rev-vdW-DF2 gives an ordered monolayer of the thiol C11H24OS (R-SH → RS* + H*, R = 11-hydroxyundecyl, H* on a surface anion) on clean monoclinic ZrO2(-111) (2.25 molecules per square nanometre, with 1 in the computational cell) a tail gauche bond count of 0 per cell, an avg. no. of bonds to substrate of 2 per molecule and an average S–Zr bond length (molecule–surface) of 2.75 Å.
rev-vdW-DF2 predicts that an ordered monolayer of the carboxylic acid C5H10O2 (R-COOH → RCOO* + H*, R = butyl, H* on a surface anion) on clean MgO(100) surface (4.55 molecules per square nanometre, with 2 in the computational cell) has a tail gauche bond count of 0 per cell, an avg. no. of bonds to substrate of 2 per molecule and an average O–Mg bond length (molecule–surface) of 2.05 Å.
rev-vdW-DF2 gives an ordered monolayer of the carboxylic acid C19H38O2 (R-COOH → RCOO* + H*, R = octadecyl, H* on a surface anion) on clean rutile TiO2 (110) surface (3.49 molecules per square nanometre, with 2 in the computational cell) (remark: sensitive to the slab's thickness) a tail gauche bond count of 0 per cell, an avg. no. of bonds to substrate of 1.5 per molecule and an average O–Ti bond length (molecule–surface) of 2.04 Å.
rev-vdW-DF2 predicts that an ordered monolayer of the amine C12H27N (R-NH2 → RNH2*, R = dodecyl) on bare tetragonal SrTiO3(001), SrO-ended (4.95 molecules per square nanometre, with 3 in the computational cell) has a tail gauche bond count of 0 per cell, an avg. no. of bonds to substrate of 1 per molecule and an average N–Sr bond length (molecule–surface) of 2.72 Å.
rev-vdW-DF2 predicts that an ordered monolayer of the carboxylic acid C12H24O3 (R-COOH → RCOO* + ½ H2, R = 11-hydroxyundecyl) on bare Ir(111) substrate (4.49 molecules per square nanometre, with 2 in the computational cell) has a tail gauche bond count of 0 per cell, an avg. no. of bonds to substrate of 2 per molecule and an average O–Ir bond length (molecule–surface) of 2.11 Å.
rev-vdW-DF2 predicts that an ordered monolayer of the phosphonic acid C8H19O3P (R-PO(OH)2 → RPO3H* + ½ H2, R = octyl) on bare Ru(10-10) (4.36 molecules per nm², 1 per cell) has a tail gauche bond count of 0 per cell, an avg. no. of bonds to substrate of 2 per molecule and an average O–Ru bond length (molecule–surface) of 2.08 Å.
rev-vdW-DF2 predicts that an ordered monolayer of the thiol C10H5F17S (R-SH → RS* + ½ H2, R = 1H,1H,2H,2H-perfluorodecyl) on bare Ni(111) (3.21 molecules per nm², 1 per cell) has a tail gauche bond count of 0 per cell, an avg. no. of bonds to substrate of 3 per molecule and an average S–Ni bond length (molecule–surface) of 2.31 Å.